r2SCAN+D3(BJ) gives monoclinic ordered Na0.75Li0.25CuS in C2/m, no. 12 a harmonic average of the effective mass of holes over crystal directions of 0.332 mₑ and a formation energy referenced to the P63/mmc phases of NaCuS and LiCuS of 8.080 meV/atom.

mTASK gives triclinic AlPS2Te2 in P1, no. 1 (remark: doubtful) a harmonic average of the effective mass of holes over crystal directions of 1.004 mₑ.

DFT (PBEsol) gives KRb3Cl4F4 in Amm2 (remark: doubtful) a harmonic average of the effective mass of holes over crystal directions of 3.707 mₑ.

DFT (r2SCAN) predicts that orthorhombic LaInS3 in Pnma, no. 62 has a harmonic average of the effective mass of holes over crystal directions of 0.617 mₑ and a highest zone-center phonon frequency of the computed cell of 324.0 cm^-1.

PBEsol+D3(BJ) gives monoclinic Mg4CdZnO6 in P2/m, no. 10 a harmonic average of the effective mass of holes over crystal directions of 1.070 mₑ.

hybrid DFT (HSE06) gives monoclinic Na2MoO2Te2 in C2/c, no. 15 (remark: doubtful) a harmonic average of the effective mass of holes over crystal directions of 1.104 mₑ.

DFT (r2SCAN) predicts that orthorhombic ordered GaP0.25As0.5Sb0.25 in Pmm2, no. 25 (remark: doubtful) has a harmonic average of the effective mass of holes over crystal directions of 0.124 mₑ.

TASK gives trigonal CsTiO6Cl in P312, no. 149 (remark: doubtful) a harmonic average of the effective mass of holes over crystal directions of 3.283 mₑ.